Compound & Symmetry & System & Theory & Result \\
\hline
Ba$_{3}$Mg$_{4}$Zn$_{4}$ & I$\bar{4}$2m, No. 121 & La dopant on a Ba site (La$_{Ba}$), sublattice concentration 1/9 & PET-OMat-S (machine-learned potential) & ΔE$_{sub}$ 0.16 eV \\
CdZn$_{2}$STe$_{2}$(100) surface & I$\bar{4}$m2, No. 119 & slab thickness = 6.3 Å & HSE & calculated smallest valence-to-conduction band gap at the same k-point 1.942 eV \\